Computed values

With r2SCAN, we obtain for PbCl2 (plumbous chloride) (space group Fm-3m, No. 225) (+3% strain applied along the [110] axis) an energy relative to the unstrained structure of 2.050 meV per atom and a uniaxial stress σ (positive in tension) of 0.822 GPa.
Calculations on BiSbSTe2 (space group R3m, No. 160) ((0001)-plane biaxial strain: -2%) with PBE+D3(BJ) yield a calculated lowest direct bandgap of 0.676 eV.
With HSE03, we obtain for ordered MgS0.5Se0.5 (space group P3m1, No. 156) a calculated lowest direct bandgap of 3.541 eV.
With PET-OMat-S (machine-learned potential), we obtain for Sn2CuCoTi2 (space group P3m1, No. 156) a lowest zone-center optical phonon frequency (negative if imaginary) of 93.70 1/cm.